Computed values

## methylated amorphous SiO2 with 2.8 Si-CH3/nm² and 1.4 OH/nm² (model of SiOCH), reaction [C4H9O3P]H* + HfCl4 → [C4H9O3P]HfCl3* + HCl at a full inhibitor layer of butylphosphonic acid (bound by BuPO3H2 + OH* → PC4H10O3* + H2O; 0.7 per nm²), surface cell area 1.45 nm², p = 10 Pa
transition-state theory on ωB97M-V//r2SCAN+rVV10 results
remark: not checked against measurements; a chelated product may be lower; no saddle was found; one patch of a glass that a learned potential made; the products lie above the transition state; the slab may have a lower form; with estimated vibrations
base-10 logarithm of the per-site net rate in s⁻¹ at 150 °C, assuming no competing reactions: 0.0
base-10 logarithm of the per-site net rate in s⁻¹ at 250 °C, assuming no competing reactions: 3.1
base-10 logarithm of the per-site net rate in s⁻¹ at 350 °C, assuming no competing reactions: 4.0

## bare Mo(110), reaction Mo(CO)6 → Mo(CO)5* + CO* at a full inhibitor layer of hexafluoroacetylacetone (enol) (bound by Hhfac → C5HO2F6* + ½ H2; 2.6 per nm²), 1.54 nm² cell, gas at 10 Pa
transition-state theory on optB88-vdW//r2SCAN+rVV10 results
remark: not checked against measurements; from a constrained structure, not a true saddle; the inhibitors move aside, over an unknown barrier; the top may be a constrained point on the way into the layer; with estimated vibrations
base-10 logarithm of the per-site net rate in s⁻¹ at 150 °C, assuming no competing reactions: -43.4
base-10 logarithm of the per-site net rate in s⁻¹ at 250 °C, assuming no competing reactions: -35.5
base-10 logarithm of the per-site net rate in s⁻¹ at 350 °C, assuming no competing reactions: -30.0

## amorphous Al2O3 with 7.2 OH per nm², reaction [C2H3O2]* + Hf(NMe2)4 → NMe2* + [C2H3O2]Hf(NMe2)3* (Hf(NMe2)4 = tetrakis(dimethylamido)hafnium) at a full inhibitor layer of acetic acid (bound by AcOH + OH* → C2H3O2* + H2O; 5.4 per nm²), less one molecule per cell,, 1.11 nm² cell, gas at 10 Pa
transition-state theory on optB88-vdW//r2SCAN+rVV10 results
remark: not checked against measurements; in the adsorbed product the ligand only bridges to the surface; one patch of a glass that a learned potential made; the product can fall back, so it assumes a further step that takes 1 s; the reference layer relaxed to a lower form; the slab has a lower form; with estimated vibrations
base-10 logarithm of the per-site net rate in s⁻¹ at 150 °C, assuming no competing reactions: -12.6
base-10 logarithm of the per-site net rate in s⁻¹ at 250 °C, assuming no competing reactions: -11.4
base-10 logarithm of the per-site net rate in s⁻¹ at 350 °C, assuming no competing reactions: -11.6

## a-HfO2 (6.7 OH/nm²), reaction OH* + MeSH → SMe* + H2O (MeSH = methanethiol), surface cell area 1.19 nm², p = 10 Pa
transition-state theory on ωB97M-V//r2SCAN+rVV10 results
remark: r2SCAN+rVV10 missed its lab check on sticking probabilities; an unconfirmed saddle; one patch of a glass that a learned potential made; the product isn't quite the equation's; the saddle may be that of another motion; with estimated vibrations
base-10 logarithm of the per-site net rate in s⁻¹ at 150 °C, assuming no competing reactions: 1.7
base-10 logarithm of the per-site net rate in s⁻¹ at 250 °C, assuming no competing reactions: 2.0
base-10 logarithm of the per-site net rate in s⁻¹ at 350 °C, assuming no competing reactions: 2.0
base-10 logarithm of the per-site net rate in s⁻¹ at 450 °C, assuming no competing reactions: 1.9

## Ru(0001) (clean surface), reaction [C5H14NSi]* + HfCp2Cl2 → Cl* + [C5H14NSi]Hf(C5H5)2Cl* (HfCp2Cl2 = dichlorobis(cyclopentadienyl)hafnium) at a full inhibitor layer of (dimethylamino)trimethylsilane (bound by SiMe3(NMe2) → SiC5H14N* + ½ H2; 1.9 per nm²), surface cell area 1.57 nm², p = 10 Pa
transition-state theory on optB88-vdW//r2SCAN+rVV10 results
remark: not checked against measurements; an unconfirmed saddle; the product can fall back, so it assumes a further step that takes 1 s; with estimated vibrations
base-10 logarithm of the per-site net rate in s⁻¹ at 150 °C, assuming no competing reactions: -12.7
base-10 logarithm of the per-site net rate in s⁻¹ at 250 °C, assuming no competing reactions: -13.0
base-10 logarithm of the per-site net rate in s⁻¹ at 350 °C, assuming no competing reactions: -13.2

## Cu(111) (clean surface), reaction Hf(MeCp)2Me(OMe) → Hf(MeCp)2(OMe)* + Me* (Hf(MeCp)2Me(OMe) = methoxo(methyl)bis(methylcyclopentadienyl)hafnium) at a full inhibitor layer of 3-hexyne (bound by hexyne → C6H9* + ½ H2; 2.7 per nm²), surface cell area 1.48 nm², p = 10 Pa
transition-state theory on rev-vdW-DF2//r2SCAN+rVV10 results
remark: not checked against measurements; a product has no bond to the surface, and might desorb; an unconfirmed saddle; the inhibitors move aside, over an unknown barrier; with estimated vibrations
base-10 logarithm of the per-site net rate in s⁻¹ at 150 °C, assuming no competing reactions: -28.8
base-10 logarithm of the per-site net rate in s⁻¹ at 250 °C, assuming no competing reactions: -24.6
base-10 logarithm of the per-site net rate in s⁻¹ at 350 °C, assuming no competing reactions: -22.9

## a-Ta2O5 (4.7 OH/nm²), reaction Ru(EtCp)(NC4H4) → RuC11H13N(H)* (in which the surface's O-H bond parts, with what it took from the surface in brackets; Ru(EtCp)(NC4H4) = (ethylcyclopentadienyl)(pyrrolyl)ruthenium), surface cell area 1.27 nm², p = 10 Pa
transition-state theory on r2SCAN+rVV10 results
remark: this method missed its lab check on sticking probabilities; no saddle was found; one patch of a glass that a learned potential made; the path is probably at a poor site; the product can fall back, so it assumes a further step that takes 1 s; the slab has a lower form
base-10 logarithm of the per-site net rate in s⁻¹ at 150 °C, assuming no competing reactions: -3.0
base-10 logarithm of the per-site net rate in s⁻¹ at 250 °C, assuming no competing reactions: -2.6
base-10 logarithm of the per-site net rate in s⁻¹ at 350 °C, assuming no competing reactions: -2.5
base-10 logarithm of the per-site net rate in s⁻¹ at 450 °C, assuming no competing reactions: -3.9

## a-Si3N4 surface bearing 4.3 NH2 groups and 4.3 NH groups per nm², reaction [C5H7O2]* + MoCl5 → Cl* + [C5H7O2]MoCl4 at a full inhibitor layer of acetylacetone (enol) (bound by Hacac + NH2* → C5H7O2* + NH3; 3.4 per nm²), surface cell area 1.16 nm², p = 10 Pa
transition-state theory on HSE06-D3(BJ)//r2SCAN+rVV10 results
remark: not checked against measurements; a higher saddle may lie on the way; from a constrained structure, not a true saddle; its edge-sharing tetrahedra may be unusually reactive; one patch of a glass that a learned potential made; the slab has a lower form; with estimated vibrations
base-10 logarithm of the per-site net rate in s⁻¹ at 250 °C, assuming no competing reactions: -30.0
base-10 logarithm of the per-site net rate in s⁻¹ at 400 °C, assuming no competing reactions: -23.8
base-10 logarithm of the per-site net rate in s⁻¹ at 550 °C, assuming no competing reactions: -19.8

## W(110) (clean surface), reaction Hf(OtBu)4 → C16H35HfO4* + H* (by C-H scission; Hf(OtBu)4 = tetrakis(tert-butoxo)hafnium) at a full inhibitor layer of ethanol (bound by EtOH → C2H5O* + ½ H2; 6.7 per nm²), less one molecule per cell,, surface cell area 1.48 nm², p = 10 Pa
transition-state theory on rev-vdW-DF2//r2SCAN+rVV10 results
remark: not checked against measurements; an unconfirmed saddle; assumes that the H is carried off; the inhibitors move aside, over an unknown barrier; the reference layer relaxed to a lower form; with estimated vibrations
base-10 logarithm of the per-site net rate in s⁻¹ at 150 °C, assuming no competing reactions: -22.8
base-10 logarithm of the per-site net rate in s⁻¹ at 250 °C, assuming no competing reactions: -19.9
base-10 logarithm of the per-site net rate in s⁻¹ at 350 °C, assuming no competing reactions: -17.8

## hydroxylated (-111) surface of monoclinic ZrO2, with 4.5 bridging OH groups per nm², reaction O-[C3H9Si]* + HfCl4 → O-HfCl3* + [C3H9Si]Cl at a full inhibitor layer of (dimethylamino)trimethylsilane (bound by SiMe3(NMe2) + H* → SiC3H9* + C2H7N; 3.0 per nm²), less one molecule per cell,, surface cell area 1.33 nm², p = 10 Pa
transition-state theory on rev-vdW-DF2//r2SCAN+rVV10 results
remark: not checked against measurements; with estimated vibrations
base-10 logarithm of the per-site net rate in s⁻¹ at 150 °C, assuming no competing reactions: -1.4
base-10 logarithm of the per-site net rate in s⁻¹ at 250 °C, assuming no competing reactions: 1.4
base-10 logarithm of the per-site net rate in s⁻¹ at 350 °C, assuming no competing reactions: 2.9

## Cu2O(100) with a bridging OH density of 5.6 nm⁻², as a model of the native oxide on Cu, reaction TiCl4 → TiCl3* + Cl* (with one of the surface's OH pulled off it and onto the Ti, so that the unit has no bond to the surface), surface cell area 1.43 nm², p = 10 Pa
transition-state theory on HSE06-D3(BJ)//r2SCAN+rVV10 results
remark: r2SCAN+rVV10 missed its lab check on sticking probabilities; a product has no bond to the surface, and might desorb; includes a rearrangement of the surface; the product can fall back, so it assumes a further step that takes 1 s
base-10 logarithm of the per-site net rate in s⁻¹ at 150 °C, assuming no competing reactions: 4.3
base-10 logarithm of the per-site net rate in s⁻¹ at 250 °C, assuming no competing reactions: 4.2
base-10 logarithm of the per-site net rate in s⁻¹ at 350 °C, assuming no competing reactions: 3.4
base-10 logarithm of the per-site net rate in s⁻¹ at 450 °C, assuming no competing reactions: 1.4

## OH-terminated a-MoO3 (4.1 OH/nm²) as a model for molybdenum native oxide, reaction Ru(EtCp)2 → C14H17Ru* + H* (by C-H scission; Ru(EtCp)2 = bis(ethylcyclopentadienyl)ruthenium), surface cell area 1.46 nm², p = 10 Pa
transition-state theory on optB88-vdW//r2SCAN+rVV10 results
remark: r2SCAN+rVV10 missed its lab check on sticking probabilities; a by-product's leaving isn't counted; a lower path may exist; an electron probably moves on adsorption; its electronic state is in doubt; one patch of a glass that a learned potential made; the adsorbed molecule is an ion; the product can fall back, so it assumes a further step that takes 1 s; with estimated vibrations
base-10 logarithm of the per-site net rate in s⁻¹ at 150 °C, assuming no competing reactions: -5.7
base-10 logarithm of the per-site net rate in s⁻¹ at 250 °C, assuming no competing reactions: -4.3
base-10 logarithm of the per-site net rate in s⁻¹ at 350 °C, assuming no competing reactions: -4.3
base-10 logarithm of the per-site net rate in s⁻¹ at 450 °C, assuming no competing reactions: -5.5

## a-TiO2 (4.1 OH/nm²), reaction [C5H7O2]* + MoCl5 → Cl* + [C5H7O2]MoCl4* at a full inhibitor layer of acetylacetone (enol) (bound by Hacac + OH* → C5H7O2* + H2O; 2.0 per nm²), surface cell area 1.46 nm², p = 10 Pa
transition-state theory on optB88-vdW//r2SCAN+rVV10 results
remark: not checked against measurements; from a constrained structure, not a true saddle; in the adsorbed product the ligand only bridges to the surface; one patch of a glass that a learned potential made; the constraint may raise the top; the product can fall back, so it assumes a further step that takes 1 s; with estimated vibrations
base-10 logarithm of the per-site net rate in s⁻¹ at 250 °C, assuming no competing reactions: -3.4
base-10 logarithm of the per-site net rate in s⁻¹ at 400 °C, assuming no competing reactions: -5.8
base-10 logarithm of the per-site net rate in s⁻¹ at 550 °C, assuming no competing reactions: -7.3

## clean TiN (100) facet, reaction [C4H9S]* + ZrCl4 → Cl* + [C4H9S]ZrCl3* at a full inhibitor layer of butanethiol (bound by BuSH → C4H9S* + ½ H2; 5.6 per nm²), less one molecule per cell,, surface cell area 1.78 nm², p = 10 Pa
transition-state theory on r2SCAN+rVV10 results
remark: not checked against measurements; from a constrained structure, not a true saddle; in the adsorbed product the ligand only bridges to the surface; its electronic state is in doubt; other bonds change too; the reference layer relaxed to a lower form; with estimated vibrations
base-10 logarithm of the per-site net rate in s⁻¹ at 150 °C, assuming no competing reactions: -10.0
base-10 logarithm of the per-site net rate in s⁻¹ at 250 °C, assuming no competing reactions: -8.4
base-10 logarithm of the per-site net rate in s⁻¹ at 350 °C, assuming no competing reactions: -7.2

## amorphous Si2N2O with 1.7 NH2, 3.4 OH and 3.4 NH per nm², reaction N-H* + MoOCl4 → N-MoOCl3* + HCl, 1.18 nm² cell, gas at 10 Pa
transition-state theory on r2SCAN+rVV10 results
remark: this method missed its lab check on sticking probabilities; a lower path may exist; its edge-sharing tetrahedra may be unusually reactive; one patch of a glass that a learned potential made; other bonds change too; the slab has a lower form; with estimated vibrations
base-10 logarithm of the per-site net rate in s⁻¹ at 150 °C, assuming no competing reactions: 0.4
base-10 logarithm of the per-site net rate in s⁻¹ at 250 °C, assuming no competing reactions: 0.0
base-10 logarithm of the per-site net rate in s⁻¹ at 350 °C, assuming no competing reactions: -0.2
base-10 logarithm of the per-site net rate in s⁻¹ at 450 °C, assuming no competing reactions: -0.4